First-principles data

| compound | functional | remark | shortest bond from adsorbate B to surface Ir [Å] | B-H bond length within the adsorbate [Å] | B-F bond length within the adsorbate [Å] |
|---|---|---|---|---|---|
| Ir(211) with adsorbed BHF | rev-vdW-DF2 | some starts fell apart, so it may be short-lived | 2.22 | 1.22 | 1.35 |